ZnPdRhY [F-43m] by PBEsol → formation energy -0.65 eV per atom
NbTi2Sb [Ama2] by PBEsol → formation energy -0.41 eV per atom